Relaxed structures from a DFT study of As on In's site near the interface of HfO2 on In-terminated InAs(001)

They can include metastable forms and reference structures, such as a clean host or a free molecule. Learned potentials proposed many of the starting structures, and made any amorphous part.

A periodic cell (As80H4Hf84In96O190), relaxed in HSE06:
454
Lattice="12.2171 12.2171 0 -12.2171 12.2171 0 -0.5656 0.4822 28.2393" pbc="T T T"
O -11.318 12.967 0.046
O 0.899 12.967 0.046
In -6.311 15.512 0.228
In 5.906 15.512 0.228
In -0.167 2.767 0.252
In -0.167 14.984 0.252
In -3.608 6.888 0.414
In -3.608 19.105 0.414
In -2.909 11.896 0.457
In 9.308 11.896 0.457
In -9.344 12.341 0.74
In 2.873 12.341 0.74
In 2.731 6.538 0.777
In 2.731 18.755 0.777
As -1.567 7.96 1.626
As -1.567 20.177 1.626
As 1.209 4.633 1.743
As -4.843 4.912 1.736
As 1.209 16.85 1.743
As -4.843 17.129 1.736
As -4.851 10.794 1.792
As 7.366 10.794 1.792
As -7.701 8.028 1.872
As 4.516 8.028 1.872
As -1.831 13.832 1.857
As 10.386 13.832 1.857
As -7.645 13.908 1.934
As 4.572 13.908 1.934
As 1.322 10.71 2.041
As 1.322 22.927 2.041
In -0.322 6.231 3.222
In -0.322 18.448 3.222
In 2.897 3.237 3.271
In -3.199 9.286 3.262
In 9.018 9.286 3.262
In -3.354 15.505 3.273
In 2.897 15.454 3.271
In 8.863 15.505 3.273
In -6.331 6.344 3.379
In 5.886 6.344 3.379
In -6.242 12.332 3.437
In 5.975 12.332 3.437
In -0.212 12.352 3.381
In 12.005 12.352 3.381
In 2.897 9.28 3.517
In 2.898 21.497 3.517
As 1.356 1.707 4.824
As -1.775 4.727 4.833
As 1.274 7.68 4.842
As 1.356 13.924 4.824
As -1.775 16.944 4.833
As 1.275 19.897 4.842
As 4.346 4.784 4.856
As -4.732 7.822 4.864
As 7.485 7.822 4.864
As -1.771 10.839 4.877
As 10.446 10.839 4.877
As -4.76 13.938 4.895
As 7.457 13.938 4.895
As 4.346 17.001 4.856
As -7.79 10.852 4.975
As 4.427 10.852 4.975
In -0.186 3.217 6.344
In -0.204 9.286 6.343
In -0.186 15.434 6.344
In -0.204 21.503 6.343
In 2.808 6.246 6.423
In -3.266 6.261 6.386
In -6.249 9.314 6.442
In 5.968 9.314 6.442
In -9.373 12.405 6.394
In -3.251 12.38 6.415
In 2.844 12.405 6.394
In 8.966 12.38 6.415
In -6.34 15.458 6.371
In 5.877 15.458 6.371
In -3.266 18.478 6.386
In 2.808 18.463 6.423
As -1.684 1.68 7.894
As -1.724 7.776 7.904
As 4.381 7.78 7.905
As 1.351 10.8 7.874
As -7.872 13.947 7.921
As -1.684 13.897 7.894
As 4.345 13.947 7.921
As -4.822 16.986 7.907
As 7.395 16.986 7.907
As -1.724 19.993 7.904
As 4.381 19.997 7.905
As 1.351 23.017 7.874
As 1.274 4.749 7.956
As -4.737 10.839 7.981
As 7.48 10.838 7.981
As 1.274 16.966 7.956
In -3.229 3.245 9.347
In -3.229 15.462 9.347
In 2.879 9.302 9.447
In -0.188 12.303 9.388
In -6.35 12.379 9.398
In 5.868 12.379 9.398
In 2.879 21.519 9.447
In -0.188 24.52 9.388
In 2.822 3.242 9.468
In -0.221 6.312 9.496
In 5.875 6.28 9.468
In -3.215 9.259 9.493
In 2.822 15.459 9.468
In -0.22 18.529 9.496
In 5.875 18.497 9.468
In -3.215 21.476 9.493
As -4.767 13.931 10.812
As 7.45 13.931 10.812
As -10.943 13.877 10.914
As 1.274 13.877 10.914
As -1.81 4.796 10.964
As 4.299 4.824 11.012
As -4.803 7.768 11.033
As 1.331 7.836 11.037
As -1.571 10.702 10.981
As -7.796 10.808 10.964
As 4.421 10.808 10.964
As -1.81 17.013 10.964
As 4.299 17.041 11.012
As -4.803 19.985 11.033
As 1.331 20.053 11.037
As -1.571 22.919 10.981
In -3.264 12.27 12.184
In 8.953 12.27 12.184
In -6.233 15.517 12.319
In 5.984 15.517 12.319
In -0.289 3.2 12.38
In -9.393 12.343 12.379
In 2.824 12.343 12.379
In -0.288 15.417 12.38
In -3.293 6.275 12.611
In 2.79 6.341 12.638
In -6.268 9.332 12.59
In 5.949 9.332 12.59
In -3.293 18.492 12.611
In 2.79 18.559 12.638
In -0.023 9.344 12.757
In -0.023 21.561 12.757
As -7.73 13.887 13.668
As -1.987 13.909 13.732
As 4.488 13.887 13.668
As 10.23 13.909 13.732
As -4.513 10.808 13.918
As 7.704 10.807 13.918
As 1.241 4.605 14.012
As 1.241 16.822 14.012
As -4.876 16.901 14.127
As 7.341 16.901 14.127
As -1.645 7.665 14.174
As -7.922 7.951 14.179
As 4.295 7.951 14.179
As -10.712 11.042 14.232
As 1.505 11.042 14.232
As -1.645 19.882 14.174
In -6.228 12.36 15.123
In 5.989 12.36 15.123
In -9.136 15.388 15.225
In 3.081 15.388 15.225
In -0.395 0.424 15.303
In -0.395 12.641 15.303
In -0.692 5.549 15.515
In -3.682 14.946 15.495
In 8.536 14.946 15.495
In -0.692 17.767 15.515
In -6.625 18.302 15.486
In 5.592 18.302 15.486
In -2.826 9.481 15.665
In -2.826 21.698 15.665
In -8.984 9.723 15.947
In 3.233 9.723 15.947
O -1.154 10.802 16.036
O -1.154 23.019 16.036
O -2.125 4.136 16.116
O 3.917 4.903 16.059
O -2.125 16.353 16.116
O 3.917 17.12 16.059
O -7.075 10.824 16.225
O 5.142 10.824 16.225
O -5.536 13.911 16.437
O 6.681 13.911 16.437
O -9.52 13.945 16.594
O 2.697 13.945 16.594
O -0.158 1.972 16.793
O -0.158 14.189 16.793
H -3.986 9.314 16.925
H 8.231 9.314 16.925
O -2.81 13.939 17.189
O 9.407 13.939 17.189
O 1.574 9.274 17.308
O 1.574 21.491 17.308
O 5.627 6.332 17.634
O -1.302 8.351 17.59
O 5.627 18.549 17.634
O -1.302 20.568 17.59
O -0.43 5.377 17.686
O -3.777 6.542 17.659
Hf -0.275 10.11 17.733
O -0.43 17.594 17.686
O -3.777 18.759 17.659
Hf -0.274 22.327 17.733
Hf -1.507 3.23 17.823
O -8.089 9.062 17.807
O 4.128 9.062 17.807
Hf -1.507 15.447 17.823
Hf -10.768 13.909 18.027
Hf 1.449 13.909 18.027
Hf 3.869 5.301 18.067
Hf 3.869 17.518 18.067
Hf -6.539 10.372 18.18
Hf 5.678 10.372 18.18
O -11.425 11.946 18.304
O 0.792 11.946 18.304
Hf -6.372 14.041 18.274
Hf 5.845 14.041 18.274
O -7.516 15.588 18.309
O 4.701 15.588 18.309
Hf -1.975 6.725 18.505
O -4.682 11.401 18.521
O 7.535 11.401 18.521
O -7.302 12.297 18.495
O 4.915 12.297 18.495
Hf -1.975 18.942 18.505
O 2.284 3.932 18.551
O -2.099 10.902 18.608
O 10.118 10.902 18.608
O 2.283 16.149 18.551
O 2.297 6.549 18.688
O 2.297 18.766 18.688
Hf -3.138 12.72 18.798
Hf 9.079 12.719 18.798
Hf -5.133 6.815 18.99
O -5.305 8.891 18.987
O 6.913 8.891 18.987
Hf -5.133 19.032 18.99
O -2.469 4.59 19.142
Hf 2.578 8.688 19.081
O -2.469 16.807 19.142
Hf 2.578 20.905 19.081
O 0.111 3.094 19.197
O 0.111 15.311 19.197
O -4.659 14.252 19.265
O 7.558 14.252 19.265
Hf 0.774 5.167 19.436
Hf 0.774 17.384 19.436
O -2.185 2.126 19.642
O -2.185 14.343 19.642
O 0.466 9.617 19.673
Hf -3.579 9.969 19.72
Hf 8.638 9.969 19.72
O -9.606 13.532 19.672
O 2.611 13.532 19.672
O 0.466 21.834 19.673
O -9.316 10.602 19.758
O 2.901 10.602 19.758
O -3.199 7.788 19.862
O -3.199 20.005 19.862
O 4.358 5.137 20.041
O -0.463 6.859 19.978
O 4.358 17.354 20.041
O -0.463 19.076 19.978
O -4.975 5.087 20.08
O -4.975 17.304 20.08
O -7.887 7.932 20.189
O 4.33 7.932 20.189
O -6.879 10.468 20.24
O 5.339 10.468 20.24
Hf -8.733 15.449 20.221
Hf 3.485 15.449 20.221
Hf -3.749 15.727 20.317
Hf 8.468 15.727 20.317
Hf -11.002 11.496 20.401
Hf 1.215 11.496 20.401
O -7.16 14.119 20.42
O 5.057 14.119 20.42
Hf -7.983 12.139 20.457
Hf 4.234 12.139 20.457
O -0.483 12.531 20.59
O 11.734 12.531 20.59
O -3.212 11.852 20.732
O 9.005 11.852 20.732
O 2.141 4.91 20.984
O 2.141 17.127 20.984
Hf -0.684 2.383 21.105
O 1.832 7.863 21.102
Hf -0.684 14.6 21.105
O 1.832 20.08 21.102
O -2.001 9.539 21.237
O -2.001 21.757 21.237
Hf -0.064 8.422 21.266
Hf -0.064 20.639 21.266
O -0.292 4.541 21.393
Hf 3.458 6.521 21.412
O -0.292 16.758 21.393
Hf 3.458 18.738 21.412
O -5.343 7.318 21.472
Hf -6.607 8.918 21.5
Hf 5.61 8.917 21.5
O -5.343 19.535 21.472
O -4.55 9.775 21.695
O 7.667 9.775 21.695
O 1.213 2.528 21.843
O -9.58 12.182 21.817
O 2.637 12.182 21.817
O 1.213 14.745 21.843
O -6.423 12.356 21.91
O 5.794 12.356 21.91
O -2.497 3.25 21.982
O -3.342 5.868 22.049
Hf -3.348 7.967 22.013
O -5.25 15.518 22.024
O -2.497 15.467 21.982
O 6.967 15.518 22.024
O -3.342 18.085 22.049
Hf -3.348 20.184 22.013
Hf -1.653 11.517 22.086
Hf 10.564 11.517 22.086
O 0.388 10.449 22.169
O 0.388 22.666 22.169
Hf -5.317 5.317 22.328
O -8.492 15.127 22.265
O 3.725 15.127 22.265
Hf -5.317 17.535 22.328
O -7.222 17.841 22.513
O 4.995 17.841 22.513
Hf -6.711 14.189 22.595
Hf 5.506 14.189 22.595
O -1.057 1.177 22.706
O -1.364 7.459 22.654
O -1.057 13.394 22.706
O -1.364 19.677 22.654
Hf -1.661 5.103 22.809
O -7.995 8.066 22.779
O 4.222 8.066 22.779
Hf -1.661 17.32 22.809
Hf 1.414 4.47 22.876
Hf 1.414 16.687 22.876
O -6.638 10.111 23.235
O 5.579 10.111 23.235
Hf -5.078 11.418 23.172
Hf 7.139 11.418 23.172
Hf -9.898 13.678 23.222
Hf 2.319 13.678 23.222
O 2.724 5.894 23.302
O 2.724 18.111 23.302
O -3.193 12.256 23.412
O 9.024 12.256 23.412
O 0.079 5.632 23.827
O 0.079 17.849 23.827
O -3.617 8.073 23.975
Hf -2.39 14.166 23.988
Hf 9.827 14.166 23.988
O -3.617 20.29 23.975
O -1.143 3.522 24.13
O -1.381 10.633 24.054
O -8.135 13.28 24.092
O -5.519 13.293 24.087
O 4.082 13.28 24.092
O 6.698 13.293 24.087
O -1.143 15.739 24.13
O -1.381 22.85 24.054
O 1.884 3.171 24.317
O -5.35 5.353 24.341
O 1.883 15.388 24.317
O -5.35 17.57 24.341
Hf 4.513 6.162 24.421
Hf 0.714 10.603 24.383
O -11.203 12.648 24.352
O 1.014 12.649 24.352
Hf 4.513 18.379 24.421
Hf 0.714 22.82 24.383
Hf -7.96 9.262 24.561
Hf 4.257 9.262 24.561
O -2.39 5.75 24.68
O 0.375 8.598 24.709
O -9.479 10.589 24.712
O 2.738 10.589 24.712
O -2.39 17.967 24.68
O 0.375 20.815 24.709
Hf -1.632 7.839 24.804
Hf -1.632 20.056 24.804
O -3.837 15.245 24.898
O 8.38 15.245 24.898
O -4.471 10.544 24.972
O 7.746 10.544 24.972
O -6.465 7.826 25.063
O 5.753 7.827 25.063
O 3.182 7.66 25.264
O 3.182 19.877 25.264
O -8.09 16.773 25.408
O 4.127 16.773 25.408
O -1.584 13.168 25.527
O 10.633 13.168 25.527
Hf -0.637 4.819 25.713
Hf -4.743 8.585 25.726
Hf 7.474 8.585 25.726
Hf -2.613 11.208 25.665
Hf 9.604 11.208 25.665
Hf -0.637 17.036 25.713
Hf -3.964 4.88 25.882
Hf -3.964 17.097 25.882
O -2.529 9.138 26.042
Hf -8.313 12.255 25.998
Hf 3.904 12.255 25.998
Hf -5.216 14.045 25.958
Hf 7.001 14.045 25.958
O -2.529 21.355 26.042
Hf 1.34 7.382 26.112
O -7.19 10.436 26.065
O 5.027 10.436 26.065
Hf 1.34 19.599 26.112
O 1.369 5.351 26.183
O -0.689 6.828 26.244
O 1.369 17.568 26.183
O -0.689 19.045 26.244
Hf 2.54 3.684 26.285
O 0.225 11.123 26.33
Hf -11.874 13.232 26.297
Hf 0.343 13.232 26.297
Hf 2.54 15.901 26.285
O 0.226 23.34 26.33
O -9.792 13.671 26.485
O 2.425 13.671 26.485
O 0.262 3.135 26.576
O -4.131 6.761 26.625
O 0.262 15.353 26.576
O -4.131 18.978 26.625
O -3.995 12.716 26.66
O 8.222 12.716 26.66
O -6.935 13.464 26.68
O 5.283 13.464 26.68
O -2.185 4.351 26.965
O -5.315 15.861 26.975
O 6.902 15.861 26.975
O -2.185 16.568 26.965
H 2.875 6.72 27.429
H 2.875 18.937 27.429
O -5.304 8.901 27.666
O 6.913 8.901 27.666
O -2.129 11.176 27.679
O 10.088 11.176 27.679
O 0.991 8.455 27.76
O 0.991 20.673 27.76
O -8.711 11.506 27.866
O 3.506 11.506 27.866
O -8.818 16.281 27.975
O 3.399 16.281 27.975
In -0.395 10.038 28.196
In -7.039 10.117 28.223
In 5.178 10.117 28.223
In -0.395 22.255 28.196

A periodic cell (As81H4Hf84In95O190, charge +2), relaxed in HSE06:
454
Lattice="12.2171 12.2171 0 -12.2171 12.2171 0 -0.5656 0.4822 28.2393" pbc="T T T"
In -6.307 9.477 0.035
O 0.896 12.961 0.036
O -10.821 12.78 0.062
In -0.167 14.973 0.241
In -6.321 15.53 0.165
In 5.906 15.501 0.214
In -0.402 3.119 0.275
In -3.515 6.822 0.414
In -2.886 11.909 0.436
In 9.291 11.892 0.443
In -3.618 19.088 0.4
In 2.875 12.341 0.725
In 2.719 6.591 0.77
As -9.432 12.129 0.833
In 2.739 18.706 0.76
As -1.541 7.979 1.632
As -1.566 20.162 1.625
As -4.802 4.873 1.719
As 1.214 16.826 1.74
As -4.857 17.085 1.738
As 1.168 4.72 1.765
As -4.842 10.821 1.783
As 7.365 10.799 1.788
As 10.441 13.809 1.827
As -7.682 7.977 1.855
As 4.524 8.04 1.868
As -7.844 13.757 1.857
As -1.818 13.821 1.857
As 4.577 13.902 1.92
As 1.328 10.706 2.028
As 1.358 22.849 2.068
In 2.778 3.2 3.247
In 9.002 9.275 3.25
In -0.317 18.417 3.211
In -0.329 6.295 3.287
In -3.196 9.284 3.26
In 2.907 15.436 3.271
In -3.353 15.469 3.272
In 8.891 15.477 3.281
In -6.28 6.303 3.376
In 5.862 6.324 3.364
In -6.323 12.273 3.421
In -0.2 12.339 3.381
In 5.972 12.335 3.437
In 12.029 12.374 3.415
In 2.903 9.292 3.518
In 2.989 21.43 3.576
As -1.773 4.727 4.839
As 4.311 4.73 4.793
As 7.474 7.799 4.843
As 10.463 10.818 4.848
As -4.827 13.914 4.838
As 1.36 13.917 4.82
As -1.784 16.928 4.821
As 4.361 16.991 4.841
As 1.275 19.881 4.825
As 1.338 1.7 4.878
As 1.289 7.708 4.868
As -4.721 7.813 4.859
As -1.774 10.838 4.869
As 7.471 13.925 4.89
As -7.785 10.822 5.032
As 4.433 10.854 4.975
In -0.189 15.421 6.338
In -0.198 21.489 6.345
In -0.215 3.228 6.383
In 2.808 6.217 6.405
In -3.265 6.254 6.399
In -0.21 9.299 6.364
In 5.967 9.3 6.433
In -9.378 12.388 6.436
In -3.285 12.371 6.384
In 2.847 12.403 6.398
In 8.979 12.366 6.407
In -6.365 15.446 6.354
In 5.889 15.451 6.371
In 2.821 18.445 6.417
In -3.273 18.466 6.376
In -6.222 9.275 6.477
As -1.724 7.773 7.907
As 4.38 7.758 7.884
As 1.352 10.807 7.878
As -7.871 13.941 7.928
As -1.711 13.887 7.864
As 4.353 13.944 7.915
As 10.522 13.88 7.905
As -4.837 16.972 7.883
As 1.273 16.958 7.942
As 7.395 16.98 7.911
As -1.727 19.98 7.889
As 4.378 19.979 7.911
As 1.341 22.999 7.886
As 1.278 4.744 7.962
As -4.732 10.834 7.986
As 7.488 10.823 7.963
In -3.239 15.455 9.334
In -3.236 3.237 9.359
In 2.879 9.288 9.435
In -0.204 12.307 9.379
In -6.349 12.369 9.407
In 5.875 12.368 9.388
In -0.193 24.511 9.404
In 2.819 3.235 9.48
In -0.22 6.311 9.503
In 5.872 6.269 9.461
In -3.21 9.254 9.504
In 2.824 15.455 9.463
In -0.22 18.52 9.49
In 5.874 18.484 9.48
In -3.213 21.466 9.489
In 2.88 21.504 9.458
As -4.767 13.928 10.81
As 7.445 13.92 10.814
As 4.423 10.797 10.948
As -10.944 13.869 10.918
As 1.267 13.876 10.899
As -1.817 17.007 10.95
As -1.81 4.791 10.963
As 4.3 4.819 11.011
As -4.805 7.764 11.033
As 1.333 7.833 11.034
As -1.571 10.703 10.981
As -7.798 10.8 10.966
As 4.294 17.033 11.015
As -4.804 19.975 11.022
As 1.324 20.043 11.037
As -1.576 22.906 10.983
In -3.264 12.27 12.186
In 8.953 12.262 12.186
In -6.232 15.511 12.319
In 5.979 15.506 12.321
In -0.29 3.196 12.382
In -9.394 12.334 12.384
In 2.82 12.336 12.362
In -0.292 15.416 12.373
In -3.294 6.272 12.612
In 2.789 6.338 12.638
In -6.269 9.325 12.594
In 5.948 9.323 12.582
In -3.293 18.488 12.607
In 2.786 18.554 12.641
In -0.021 9.341 12.757
In -0.025 21.552 12.763
As -7.728 13.88 13.665
As -1.987 13.911 13.731
As 4.476 13.88 13.663
As 10.229 13.905 13.731
As -4.518 10.808 13.916
As 7.696 10.803 13.915
As 1.242 4.601 14.01
As 1.236 16.819 14.009
As -4.876 16.898 14.124
As 7.337 16.897 14.123
As -1.646 7.666 14.171
As 4.294 7.947 14.177
As -7.928 7.95 14.182
As -10.714 11.036 14.236
As 1.506 11.042 14.225
As -1.651 19.881 14.176
In -6.231 12.357 15.129
In 5.982 12.359 15.119
In -9.133 15.384 15.219
In 3.078 15.388 15.223
In -0.395 0.424 15.303
In -0.392 12.644 15.299
In -0.693 5.549 15.507
In -3.681 14.949 15.495
In 8.534 14.945 15.492
In -0.692 17.769 15.514
In -6.626 18.298 15.483
In 5.587 18.297 15.481
In -2.828 9.489 15.656
In -2.831 21.707 15.659
In 3.235 9.723 15.942
In -8.983 9.721 15.956
O -1.154 10.809 16.038
O -1.157 23.023 16.042
O -2.124 4.136 16.113
O 3.923 4.893 16.064
O -2.122 16.355 16.117
O 3.914 17.118 16.064
O -7.078 10.825 16.239
O 5.141 10.822 16.225
O -5.541 13.908 16.444
O 6.677 13.911 16.433
O -9.512 13.946 16.596
O 2.705 13.951 16.602
O -0.157 1.974 16.794
O -0.157 14.191 16.794
H -3.974 9.325 16.928
H 8.245 9.322 16.937
O -2.814 13.944 17.194
O 9.406 13.94 17.191
O 1.575 9.279 17.307
O 1.576 21.499 17.319
O 5.629 6.326 17.636
O -1.3 8.357 17.593
O 5.623 18.557 17.632
O -1.297 20.575 17.602
O -0.431 5.38 17.683
O -3.777 6.549 17.652
Hf -0.275 10.114 17.73
O -0.427 17.599 17.69
O -3.772 18.764 17.658
Hf -0.275 22.334 17.736
Hf -1.508 3.232 17.818
O -8.092 9.064 17.826
O 4.13 9.061 17.808
Hf -1.504 15.449 17.821
Hf -10.764 13.917 18.024
Hf 1.451 13.913 18.028
Hf 3.876 5.292 18.069
Hf 3.869 17.524 18.07
Hf -6.545 10.373 18.192
Hf 5.679 10.372 18.177
O 0.793 11.95 18.308
O -11.42 11.953 18.307
Hf -6.373 14.036 18.277
Hf 5.842 14.043 18.267
O -7.521 15.579 18.326
O 4.703 15.596 18.32
Hf -1.974 6.729 18.498
O -4.687 11.412 18.535
O 7.536 11.402 18.525
O -7.308 12.296 18.517
O 4.915 12.297 18.495
Hf -1.97 18.947 18.506
O 2.285 3.926 18.556
O -2.104 10.907 18.616
O 10.12 10.911 18.618
O 2.284 16.156 18.556
O 2.302 6.546 18.687
O 2.301 18.775 18.706
Hf -3.141 12.728 18.8
Hf 9.076 12.724 18.799
Hf -5.134 6.828 18.977
O -5.295 8.9 18.971
O 6.913 8.891 18.987
Hf -5.129 19.034 18.984
O -2.475 4.594 19.139
Hf 2.58 8.69 19.076
O -2.467 16.81 19.144
Hf 2.572 20.914 19.093
O 0.108 3.101 19.198
O 0.112 15.314 19.201
O -4.662 14.255 19.271
O 7.554 14.257 19.261
Hf 0.776 5.174 19.424
Hf 0.774 17.386 19.439
O -2.189 2.13 19.645
O -2.185 14.345 19.646
O 0.466 9.621 19.671
Hf -3.581 9.98 19.719
Hf 8.638 9.971 19.717
O -9.618 13.525 19.683
O 2.608 13.535 19.677
O 0.469 21.849 19.679
O -9.312 10.605 19.786
O 2.903 10.6 19.76
O -3.202 7.79 19.863
O -3.198 20.007 19.869
O 4.356 5.131 20.049
O -0.461 6.862 19.971
O 4.356 17.365 20.049
O -0.461 19.081 19.984
O -4.979 5.099 20.081
O -4.972 17.31 20.086
O -7.89 7.948 20.226
O 4.331 7.932 20.196
O 5.341 10.467 20.241
Hf -8.743 15.448 20.233
Hf 3.489 15.455 20.22
O -6.874 10.463 20.264
Hf -3.744 15.729 20.315
Hf 8.467 15.73 20.311
Hf -10.996 11.523 20.398
Hf 1.218 11.503 20.396
O -7.169 14.121 20.44
O 5.056 14.118 20.423
Hf -7.981 12.137 20.475
Hf 4.237 12.139 20.455
O -0.484 12.532 20.596
O 11.726 12.537 20.586
O -3.219 11.855 20.747
O 8.995 11.856 20.743
O 2.14 4.915 20.983
O 2.141 17.13 20.993
Hf -0.684 2.39 21.1
O 1.831 7.861 21.104
Hf -0.684 14.603 21.107
O 1.828 20.091 21.116
O -2.009 9.542 21.239
O -2.001 21.763 21.239
Hf -0.062 8.425 21.254
Hf -0.068 20.646 21.26
O -0.295 4.55 21.394
Hf 3.458 6.522 21.411
O -0.29 16.762 21.398
Hf 3.444 18.745 21.42
O -5.353 7.334 21.474
Hf -6.624 8.927 21.542
Hf 5.61 8.919 21.501
O -5.342 19.539 21.481
O -4.561 9.779 21.724
O 7.668 9.777 21.699
O 1.218 2.538 21.846
O -9.585 12.21 21.841
O 2.642 12.184 21.819
O -6.409 12.355 21.914
O 5.8 12.354 21.908
O 1.209 14.748 21.853
O -2.498 3.255 21.981
O -3.355 5.871 22.049
Hf -3.35 7.97 22
O -5.245 15.518 22.024
O -2.497 15.475 21.984
O 6.962 15.528 22.019
Hf -3.347 20.19 22.015
Hf -1.65 11.517 22.085
Hf 10.565 11.521 22.076
O -3.341 18.094 22.058
O 0.39 10.45 22.166
O 0.391 22.684 22.173
Hf -5.338 5.33 22.285
O -8.491 15.123 22.295
O 3.727 15.132 22.266
Hf -5.317 17.539 22.312
O -7.224 17.835 22.512
O 4.983 17.86 22.517
O -1.368 7.453 22.638
Hf -6.698 14.195 22.586
Hf 5.509 14.19 22.587
O -1.055 1.181 22.701
O -1.07 13.396 22.707
O -1.363 19.685 22.66
Hf -1.675 5.103 22.797
O -8 8.083 22.834
O 4.231 8.059 22.792
Hf -1.659 17.324 22.808
Hf 1.395 4.497 22.866
Hf 1.414 16.691 22.882
O 5.584 10.113 23.241
Hf -5.072 11.413 23.169
Hf 7.147 11.415 23.158
Hf -9.898 13.708 23.238
Hf 2.328 13.682 23.217
O 2.724 5.897 23.311
O -6.652 10.137 23.299
O 2.717 18.123 23.314
O 9.036 12.252 23.434
O -3.191 12.241 23.452
O 0.061 5.651 23.833
O 0.077 17.853 23.835
O -3.603 8.055 23.972
O -1.368 10.629 24.049
Hf -2.387 14.169 23.996
Hf 9.841 14.155 23.992
O -3.607 20.305 23.987
O -1.376 22.845 24.048
O -1.126 3.514 24.126
O -8.127 13.258 24.111
O -5.525 13.295 24.092
O 4.091 13.285 24.094
O 6.71 13.3 24.076
O -1.146 15.743 24.137
O 1.828 3.213 24.322
O -5.371 5.389 24.326
O 1.019 12.649 24.345
O 1.891 15.391 24.322
O -5.355 17.58 24.334
Hf 4.533 6.175 24.413
Hf 0.725 10.604 24.371
O -11.237 12.67 24.357
Hf 4.513 18.409 24.422
Hf 0.716 22.823 24.359
Hf -7.966 9.287 24.622
Hf 4.26 9.266 24.563
O -2.394 5.726 24.672
O 0.39 8.591 24.701
O -9.477 10.633 24.715
O 2.747 10.595 24.713
O -2.393 17.971 24.681
O 0.382 20.828 24.713
Hf -1.607 7.823 24.782
Hf -1.63 20.066 24.801
O -3.845 15.242 24.903
O 8.399 15.25 24.9
O -4.489 10.534 24.998
O 7.758 10.549 24.972
O 5.76 7.831 25.067
O -6.465 7.873 25.121
O 3.19 7.655 25.275
O 3.177 19.898 25.277
O -8.066 16.787 25.431
O 4.123 16.806 25.413
O -1.58 13.169 25.531
O 10.662 13.17 25.532
Hf -2.61 11.206 25.642
Hf 9.619 11.221 25.648
Hf -0.642 4.793 25.694
Hf -4.681 8.558 25.71
Hf 7.474 8.6 25.723
Hf -0.642 17.04 25.716
Hf -4.019 4.895 25.826
Hf 7.003 14.041 25.943
Hf -3.962 17.105 25.863
O -2.499 9.13 26.018
Hf -8.357 12.338 25.99
Hf 3.908 12.259 25.993
Hf -5.222 14.041 25.951
Hf 1.34 7.363 26.095
O 5.041 10.436 26.063
Hf 1.337 19.598 26.105
O -2.497 21.376 26.062
O 1.336 5.314 26.191
O -0.687 6.806 26.228
O 1.365 17.573 26.191
O -0.693 19.053 26.245
Hf 2.567 3.708 26.269
O -7.363 10.459 26.278
O 0.237 11.127 26.321
Hf -11.821 13.24 26.268
Hf 0.351 13.236 26.285
O -9.78 13.785 26.282
Hf 2.544 15.911 26.283
O 0.224 23.352 26.321
O 2.434 13.677 26.489
O -4.102 6.746 26.619
O 0.265 15.356 26.572
O -4.13 18.982 26.617
O 0.135 3.075 26.727
O -3.996 12.725 26.653
O 8.236 12.725 26.65
O -6.944 13.452 26.725
O 5.294 13.458 26.684
O 6.884 15.869 26.942
O -2.216 4.446 26.995
O -5.332 15.864 26.954
O -2.192 16.568 26.963
H 2.85 6.68 27.435
H 2.888 18.949 27.411
O 0.99 8.457 27.727
O -5.189 8.864 27.676
O 6.922 8.901 27.671
O -2.132 11.168 27.66
O 10.124 11.222 27.682
O 0.997 20.668 27.762
O 3.509 11.502 27.858
O -9.068 11.723 27.945
O -8.835 16.253 28.003
O 3.398 16.3 27.978
In -0.439 22.192 28.116
In -0.381 10.055 28.17
In 5.181 10.123 28.214
